Computed values

With DFT-PBEsol, we obtain for Y2Ge5 (space group No. 59) (remark: without LO-TO splitting) a top zone-centre optical mode of 253 cm⁻¹.